Simulation summary

Sc2GaN3 [P-3m1], -2.4% uniaxial strain along [11-20] by PBEsol => volume 10 Å³/atom
ZnZr2NiIn [Cmmm, orthorhombic], pressure: 2.5 GPa by PBE => longest distance from Zr to its first shell of neighbours 2.822 Å, change in volume -2.127 %
ReMn5Pt2 [P4/mmm, tetragonal], (001) biaxial strain, ε = +1.5% by PBE (remark: doubtful) => mean in-plane stress, positive in tension 4.130 GPa
Li2CdSiSe4 [I-4, tetragonal] by PBEsol => mean electron effective mass 0.25 m_e